Calculated properties

W3Fe3C in Fd-3m by PBE => lattice constant a 11.05 Å [measured: a = 11.04 Å (cubic)]
Mo2NbTaZr4N8 in Fmm2, +3% biaxial strain in (001), no Poisson relaxation by PBEsol => density of states within about 0.4 eV of the Fermi level 0.365 states/eV per atom, energy relative to the unstrained cell 41.56 meV/atom, mean in-plane stress, positive in tension 19.34 GPa
CuAgAs2Se2 in Pmn21, in the AgCuAs2S2 lattice by r2SCAN+D4 => calculated band gap 0.00 eV
ZnCo in P-6m2, +2.25% biaxial strain in (0001), no Poisson relaxation by CHGNet 0.3.0 (machine-learned potential) => energy relative to the unstrained cell 12.06 meV/atom, mean in-plane stress, positive in tension 6.191 GPa
Fe4MgCaO8 in Pmn21 by PBE+U => volume 11.9 Å³ per atom
Nb3Ta3Ti2C4 in P3m1, -1.5% uniaxial deformation along [0001] by r2SCAN => lattice constant a 3.112 Å, lattice constant c 19.47 Å, density 9.815 g/cm³, mean distance to the nearest neighbour 2.174 Å, shortest distance from C to its first shell of neighbours 2.154 Å, longest distance from C to its first shell of neighbours 2.191 Å
CuAu-ordered AlGaN2 by vdW-DF => lowest optical phonon at the zone centre (negative if imaginary) 248.6 cm⁻¹
TiHf3N4 in C2/m, +0.75% biaxial strain parallel to (010) by PET-OMat-S (machine-learned potential) => energy relative to the unstrained cell 1.798 meV/atom, mean in-plane stress, positive in tension 3.400 GPa
Sn3S4Se2, sheet, -0.75% uniaxial strain in its plane, at right angles to a shortest lattice vector by PBE+D3(BJ) => electron affinity 5.15 eV
Al3NiO6 in Pc by PBE+U => largest spin moment on one atom 1.430 μB
Y3CCl5 in P-62m by r2SCAN (remark: doubtful) => hole mass (harmonic mean over directions) 0.660 m_e
BeZrSi in P63/mmc by revTPSS => volume 14.3 Å³ per atom